First-principles data

Within ωB97M-V//ωB97X-D3(BJ), dissociative electron ionisation of an isolated SbHCl$_{2}$ molecule giving neutral SbHCl, Cl⁺ and 2 outgoing electrons (remark: not checked against measurements) is found to have an E$_{th}$ (thermochemical, 0 K) of 16.26 eV.
Within a collision-limit estimate on ωB97M(2)//PBE0-D3(BJ), the gas-phase reaction TiCp(OMe)3 → TiCp(OMe)2 + OMe (remark: not checked against measurements) is found to have a common logarithm of an upper bound on the high-pressure-limit rate constant in s⁻¹ at 200 °C of -20.0, a common logarithm of an upper bound on the high-pressure-limit rate constant in s⁻¹ at 300 °C of -13.2 and a common logarithm of an upper bound on the high-pressure-limit rate constant in s⁻¹ at 400 °C of -8.4.
The reaction GeH2(g) → GeH2* (addition to dangling bonds; the Ge atom bridges the two sites) at two neighbouring rebonded atoms at a step's foot (bare Si and bare Si) on bare Si(001)-(2×1) surface with rebonded SB steps (slab model with a 4.73 nm² lateral cell) was studied in r2SCAN+rVV10 (remark: a structure isn't fully relaxed; the steps were kept buckled, though a level form with spins is lower in some methods), where its zero-point correction to ΔE$_{rxn}$, from the separated reactants to the product equals 0.15 eV.
Within LAK on r2SCAN geometries, an O atom (bonded to 1 In, 1 Ga and 2 Zn; 3.19 Å from the defect) at interstitial H (charge -1; as a hydroxyl; nearest metals Ga at 2.4 Å, Ga at 2.5 Å, Zn at 2.8 Å, Ga at 2.9 Å and Ga at 3.1 Å) in amorphous-phase InGaZnO$_{4}$ (remark: such values missed their lab check; a learned potential made the glass; metals trap two of the electrons, and in HSE06 such forms are almost never as stable as charge +1) is found to have an electric quadrupole coupling constant C_Q of the O-17 nucleus of 2.70 MHz.
Within HSE, N on O's site next to interstitial H in Si2N2O in Cmc21 (charge +1, spin 1/2, about Cs symmetry, nucleus: Si with 1 O at 1.62 Å and 3 N at 1.72 to 1.73 Å, 3.84 Å from the atom with the most spin, mean of 2 alike) (remark: the isotropic part lacks core polarization) is found to have a ²⁹Si HFC A$_{xx}$ (principal value of smallest magnitude) of 1.67 MHz, an intermediate-magnitude principal value of the ²⁹Si hyperfine tensor of 2.40 MHz and a ²⁹Si principal hyperfine coupling constant of largest magnitude of 2.42 MHz.
Within detailed balance with unit sticking on r2SCAN+rVV10//rev-vdW-DF2, CH$_{4}$ adsorbed on the silicon-terminated (021) face of the C49 polymorph of TiSi$_{2}$ (a axis shortest, b axis longest) (remark: the same calculation in rev-vdW-DF2 missed its lab check on binding energies) is found to have a base-10 logarithm of the desorption rate constant in s⁻¹ at 200 °C of 11.6, a base-10 logarithm of the desorption rate constant in s⁻¹ at 300 °C of 11.6 and a base-10 logarithm of the desorption rate constant in s⁻¹ at 400 °C of 11.6.
the gas-phase ion-pair formation e⁻ + AlH(NMe2)2 → AlH(NMe2)⁺ + NMe2⁻ + e⁻ was studied in r2SCAN-D4//ωB97X-D3(BJ) (remark: not checked against measurements), where its E$_{th}$ (thermochemical, 0 K) equals 10.01 eV.
Within TASK, a regular Si atom (as a self-trapping site) near the interface of monoclinic HfO2(001) on amorphous SiO2 (0.6 Å into the amorphous SiO2 from interface 1, at a site bonded to 4 O) (remark: one site in one model; shallow levels aren't counted; includes a wider rearrangement of the stack; the carrier is trapped on other atoms nearby) is found to have a stable charge state with the Fermi level at the VBM of monoclinic HfO$_{2}$ of 2 e and a most stable charge state with the Fermi level at the conduction-band minimum of monoclinic HfO$_{2}$ of -2 e.
An In atom (with a share of the trapped electrons; neighbours O at 2.16, 2.16 and 2.17 Å; nearest metal Ga at 2.75 Å; 1.55 Å from the defect) at an O vacancy (charge 0; the missing O was bonded to 1 In and 2 Ga; nearest metals In at 1.6 Å, Ga at 1.7 Å, Ga at 2.1 Å, Ga at 3.5 Å and Ga at 3.7 Å) in amorphous In-Ga-Zn-O (In:Ga:Zn = 1:2:1) was studied in HSE06 ΔSCF on r2SCAN geometries (remark: not checked against measurements; a learned potential made the glass), where its In 3d BE shift vs. mean In BE of the defect-free film equals -0.82 eV.
gaseous VO(OMe)3 (name: trimethoxooxovanadium) was studied in ωB97M-V without VV10//ωB97X-D3(BJ) (remark: not checked against measurements), where its mean static electronic polarisability equals 13.9 Å^3.
Within HSE, the $\mathrm{V_{Al}}$ defect in α-Al$_{2}$O$_{3}$ (charge -2, spin 1/2, about C1 symmetry, nucleus: Al with 6 O at 1.83 to 1.95 Å, 1.87 Å from the atom with the most spin) (remark: the isotropic part lacks core polarization) is found to have a ²⁷Al Fermi contact coupling A$_{iso}$ of -24.4 MHz and an axial part b of the aluminum-27 hyperfine interaction (A∥ = A$_{iso}$ + 2b) of 1.25 MHz.
Within PBE0-D3(BJ)//ωB97X-D3(BJ), the gas-phase dissociation SnCl2(SMe2) → SnCl(SMe2) + Cl (remark: not checked against measurements) is found to have a BDE(0 K) of 4.00 eV.
Within r²SCAN, one added water molecule (whole or as two hydroxyls) in amorphous Ga-Zn oxide (Ga:Zn = 5:1) (at a site beside a void where it rests at charge 0 as two hydroxyls, with O bonded to Ga at 1.97 Å, Ga at 2.08 Å, Ga at 2.11 Å, and O bonded to Ga at 1.86 Å, Ga at 2.15 Å, Fermi level at the conduction band minimum, against water vapour) (remark: a learned potential made the glass; not checked against measurements, and a related check on crystals missed; without dispersion; one site in one model) is found to have an energy required to form the defect in charge state 0 of -0.53 eV.
wurtzite GaN with Mg on 25% of the cation sites and Zr on 25% of the cation sites (stress-free, one quasi-random Ga24Mg12Zr12N48 cell, single domain) was studied in r2SCAN+rVV10 (remark: not checked against measurements), where its e$_{33}$ equals 2.71 C m⁻², its e$_{31}$ equals -0.55 C m⁻², its e$_{15}$ equals -0.27 C m⁻² and its piezoelectric modulus e$_{31}$,f of a laterally clamped film equals -2.37 C m⁻².
the reaction cyclo[CH2CHCHCHCHCH]* → C6H6* + H* on Al-terminated γ-TiAl(110) was studied in RPBE//rev-vdW-DF2, where its activation energy from the adsorbed reactant equals 0.76 eV.
Within ωB97M-V//PBE0-D3(BJ), the gas-phase reaction WCl2(NMe2)4 → WCl(NMe2)4 + Cl (remark: the functionals disagree widely) is found to have a bond strength as the dissociation enthalpy at T = 298 K of 280.1 kJ/mol, a ΔG (298 K, 1 bar) of 237 kJ/mol, a ΔG (500 K, 1 bar) of 207 kJ/mol and a ΔG (700 K, 1 bar) of 179 kJ/mol.
the Ar + Mn system (two neutral atoms in free space) (pair energy minus the sum of the isolated-atom energies, lowest state found) was studied in scalar-relativistic LDA (remark: not checked against measurements), where its two-body interaction energy at 3 Å separation equals 0.016 eV, its two-body interaction energy at 3.25 Å separation equals -0.023 eV and its two-body interaction energy at 3.5 Å separation equals -0.039 eV.
Within RPBE//PBE0-D3(BJ), the gas-phase reaction CH3NCH2 → CH2NCH2 + H (remark: not checked against measurements) is found to have a Δ$_{r}$H(298 K) of 338.4 kJ/mol.
An O atom (bonded to 4 Zr at 2.12 to 2.35 Å; 4.0 Å into the amorphous ZrO2 from the SiO2/ZrO2 interface nearest the channel's upper face) in a stack of ZrO$_{2}$-on-SiO$_{2}$ dielectric stack on the (001) surface of silicon was studied in r2SCAN ΔSCF on HSE06 geometries (remark: atoms' shifts narrowly missed their lab check; one small model of the interface; a final state kept from drawing electrons into an empty level; includes this model's interface dipole), where its ΔBE(O 1s) vs. the interior mean of the a-SiO$_{2}$ on the channel's top surface equals -1.67 eV.
Cu2HfIn in Fm-3m ((110) top surface, current along [1-10], single crystal with fully diffuse surfaces) was studied in r2SCAN + a Boltzmann size-effect model (remark: not checked against measurements; its bulk resistivity comes from a calculation that missed its lab check), where its thin-film resistivity at 295 K and 5 nm thickness equals 26.6 μΩ·cm, its thin-film resistivity at 295 K and 10 nm thickness equals 19.8 μΩ·cm and its thin-film resistivity at 295 K and 20 nm thickness equals 16.1 μΩ·cm.
a free-standing (112) film of 12 cation layers cut from tetragonal (P42/nmc) HfO2 (indexed on a 3.6 × 3.6 × 5.2 Å cell, bare, held to its symmetry) was studied in one-shot HSE06 on r2SCAN+rVV10 orbitals and geometries (remark: this method missed its lab check; keeps its phase only while its symmetry is held; the k-mesh can miss a band edge), where its depth of the bulk valence band maximum below the average of the two surface vacuum levels equals 6.85 eV.
The $\mathrm{O_{i}}$–$\mathrm{O_{i}}$ center in α-quartz SiO$_{2}$ in P3$_{2}$21 (charge -2, C1 symmetry, local vibrational mode: the only one found about its light atoms, shared by the defect's O and O, in a phonon gap) was studied in r²SCAN (remark: its lab check passed, but had no case like this; further local modes may be missing), where its harmonic frequency equals 927 cm^-1.
Within HSE, the polar Pca2₁ phase of HfO$_{2}$ with 6.25 cat.% Sc and F on 3.12% of anion sites (fully relaxed, single Hf$_{30}$Sc$_{2}$O$_{62}$F$_{2}$ SQS) is found to have a mean static k value at fixed strain of 20.3, a static relative permittivity ε$_{r}$ along the long axis a at constant strain of 18.1, a low-frequency dielectric constant along [010], clamped cell of 21.6 and a static k value along the polar c axis at fixed strain of 21.4.
ZrO$_{2}$ in the tetragonal P42/nmc phase with 6.25% aluminum and 6.25% tantalum substitution on the cation sublattice (fully relaxed, single Zr$_{28}$Al$_{2}$Ta$_{2}$O$_{64}$ SQS) was studied in HSE06 on r2SCAN+rVV10 geometries (remark: not checked against measurements), where its theoretical band gap (counting any defect levels) equals 5.4 eV.